Simulation summary

1. otherwise H-terminated Si(001)-(2×1), reaction SiHCl3(g) → SiCl3* + H* (dissociative adsorption) at the two atoms of one dimer (bare Ge and bare Ge), A = 2.36 nm² per surface cell: r²SCAN+rVV10 transition-state interatomic distance of the Si–Ge bond made in the reaction 2.90 angstrom, transition-state interatomic distance of the H–Ge bond made in the reaction 1.79 angstrom, transition-state interatomic distance of the Si–H bond broken in the reaction 1.59 angstrom, lower bound on the imaginary frequency of the transition state 101 cm^-1
2. clean Ge(111)-2×2 with adatoms, reaction SiH4(g) → SiH3* + H* (dissociative adsorption; SiH3 goes to the Ge rest atom and H to the Ge adatom) at an adatom and the nearest rest atom (bare Ge and bare Ge), 1.66 nm² cell: r²SCAN+rVV10 transition-state interatomic distance of the Si–Ge bond made in the reaction 2.65 angstrom, transition-state interatomic distance of the H–Ge bond made in the reaction 1.90 angstrom, transition-state interatomic distance of the Si–H bond broken in the reaction 1.74 angstrom, lower bound on the imaginary frequency of the transition state 309 cm^-1
3. otherwise H-covered Si0.75Ge0.25(001)-2×1, strained to the lattice of Si (−1.0%), reaction SiHCl3(g) → SiHCl2* + Cl* (dissociative adsorption) at the two atoms of one dimer (bare Ge and bare Ge), 2.36 nm² cell: r²SCAN+rVV10 (remark: one random arrangement of the alloy) transition-state interatomic distance of the Si–Ge bond made in the reaction 2.84 angstrom, transition-state interatomic distance of the Cl–Ge bond made in the reaction 2.49 angstrom, transition-state interatomic distance of the Si–Cl bond broken in the reaction 2.19 angstrom, lower bound on the imaginary frequency of the transition state 65 cm^-1